Computed values

| Compound | System | Method | Remark | Equilibrium trap charge state with EF at Ev of a-InGaZnO4 [e] | Stable defect charge for the Fermi level at the bottom of the conduction band of amorphous InGaZnO4 [e] |
|---|---|---|---|---|---|
| V_O–2H complex near the a-SiO2/a-InGaZnO4 interface in model 2 | a-InGaZnO4 side of interface 1, d = 0.5 Å | hybrid DFT (HSE06) | one site in one model; shallow levels aren't counted; the passivant doesn't stay bonded at the defect; a nearby site is lower; a lower state of another sort isn't counted; includes a wider rearrangement of the stack | 4 | 2 |
| V_O defect in the interface region of a-Al2O3 on a-InGaZnO4 | a-InGaZnO4 side of interface 1, d = 0.2 Å | HISS | one site in one model; shallow levels aren't counted; a lower structure may be missing | 2 | 0.00 |
| an O vacancy near the interface of amorphous HfO2 on amorphous InGaZnO4 | 6.3 Å into the amorphous InGaZnO4 from interface 1 | HISS | one site in one model; shallow levels aren't counted; a nearby site is lower; a lower state of another sort isn't counted; includes a wider rearrangement of the stack; a lower structure may be missing | 2 | 0.00 |